LAK gives NiCu₂ [Fm3̄m] a mean atomic volume of 14.1 Å³/atom.